First-principles data

## ordered ZnTe0.75Se0.25 in I-42m, (102) facet
r²SCAN results
adsorption energy of whole CH4 in r2SCAN: -0.09 eV

## RuHoGe in Pnma, (101) facet
r²SCAN results
adsorption energy of whole CH4 in r2SCAN: -0.25 eV

## Hg2MgTe3 in Cc, (010) facet
r²SCAN results
adsorption energy of whole CH4 in r2SCAN: -0.14 eV

## Y2Ge in P-62m, (10-10) facet
r²SCAN results
adsorption energy of whole CH4 in r2SCAN: -0.24 eV

## BaLiP in P6_3/mmc, (10-10) facet
r²SCAN results
adsorption energy of whole CH4 in r2SCAN: -0.15 eV

## LiNbO3-type PbZnO3 in R3c, (11-20) surface
r²SCAN results
adsorption energy of whole CH4 in r2SCAN: -0.14 eV

## Pt3Ge in I4/mcm, (101) facet
r²SCAN results
adsorption energy of whole CH4 in r2SCAN: -0.08 eV

## Al3AgAs2Te2 in P-4m2, (114) facet
r²SCAN results
adsorption energy of whole CH4 in r2SCAN: -0.11 eV